We ran r²SCAN+SOC on LuPtP(11-20) surface (space group P-6m2, hexagonal) (10.1 Å thick film) and found that its density of electronic states g(E) within roughly 0.2 eV on either side of the Fermi level is 0.306 states/eV per atom.

We ran DFT (r2SCAN) on a (100) film of FeIrB (~8 Å thick, indexed on the ordered crystal's axes, outermost Fe replaced by Ru) and found that its density of electronic states g(E) within roughly 0.2 eV on either side of the Fermi level is 0.444 states/eV per atom, its electron spin polarization in an energy window around E_F is -22.29 % and its maximum local spin moment is 3.055 Bohr magnetons.

When RhSn₄ (space group P4/nbm, tetragonal) is calculated with HSE12, the density of electronic states g(E) within roughly 0.2 eV on either side of the Fermi level is 0.257 states/eV per atom.

We ran r²SCAN+SOC on ScHfN₂ (space group R-3m, rhombohedral) and found that its density of electronic states g(E) within roughly 0.2 eV on either side of the Fermi level is 0.221 states/eV per atom and its mean carrier speed at the Fermi energy is 8.792 10⁵ m/s.

When Sr₅Si₄(010) surface (space group C2/m, monoclinic) (9.6 Å thick film) is calculated with DFT (r2SCAN), the density of electronic states g(E) within roughly 0.2 eV on either side of the Fermi level is 0.502 states/eV per atom.

When Ca₆Zn₅Sn(001) surface (space group Immm, orthorhombic) (7.7 Å thick film) is calculated with OFR2, the density of electronic states g(E) within roughly 0.2 eV on either side of the Fermi level is 0.797 states/eV per atom.

When In₅N₄P (space group R3m, rhombohedral) is calculated with hybrid DFT (HSE06), the density of electronic states g(E) within roughly 0.2 eV on either side of the Fermi level is 0.053 states/eV per atom.

When Mg₄Pd₅Bi (space group P4/mmm, tetragonal) is calculated with TM, the density of electronic states g(E) within roughly 0.2 eV on either side of the Fermi level is 0.381 states/eV per atom.